DFT results

B3LYP-D4/C-PCM with 12 explicit outer waters predicts that aqueous N2H5⁺ (singlet, protonated at amine N; ligand, in any protonation state: hydrazine) has a mean number of hydrogen bonds donated to the outer waters of 4 and a mean number of hydrogen bonds accepted from the outer waters of 1.
B3LYP-D4/C-PCM with 12 explicit outer waters gives the C3H2O4 dianion in water (singlet; ligand, in any protonation state: malonate) a mean number of hydrogen bonds donated to the outer waters of 0.0 and a mean number of hydrogen bonds accepted from the outer waters of 9.
B3LYP-D4/C-PCM with 12 explicit outer waters gives C2H6O2 in aqueous solution (singlet, protonated at alcohol O ×2; ligand, in any protonation state: ethylene glycol) a mean number of hydrogen bonds donated to the outer waters of 2 and a mean number of hydrogen bonds accepted from the outer waters of 3.
B3LYP-D4/C-PCM with 12 explicit outer waters gives the H2P2O7 dianion in water (singlet, protonated at phosphoryl O ×2; ligand, in any protonation state: pyrophosphate) a mean number of hydrogen bonds donated to the outer waters of 2 and a mean number of hydrogen bonds accepted from the outer waters of 11.3.
B3LYP-D4/C-PCM with 12 explicit outer waters predicts that C2H4NO2(1−) (solvent: water) (singlet; ligand, in any protonation state: glycinate) has a mean number of hydrogen bonds donated to the outer waters of 0.0 and a mean number of hydrogen bonds accepted from the outer waters of 5.7.
B3LYP-D4/C-PCM with 12 explicit outer waters predicts that aqueous C6H9N3O2 (singlet, protonated at amine N and ring N; ligand, in any protonation state: L-histidinate) has a mean number of hydrogen bonds donated to the outer waters of 3.3 and a mean number of hydrogen bonds accepted from the outer waters of 5.
B3LYP-D4/C-PCM with 12 explicit outer waters gives CH3N5 in aqueous solution (singlet, protonated at ring N; ligand, in any protonation state: 5-aminotetrazolate) a mean number of hydrogen bonds donated to the outer waters of 2.3 and a mean number of hydrogen bonds accepted from the outer waters of 3.3.
B3LYP-D4/C-PCM with 12 explicit outer waters gives aqueous-phase C4H14N3⁺ (singlet, protonated at amine N; ligand, in any protonation state: diethylenetriamine) a mean number of hydrogen bonds donated to the outer waters of 2.3 and a mean number of hydrogen bonds accepted from the outer waters of 2.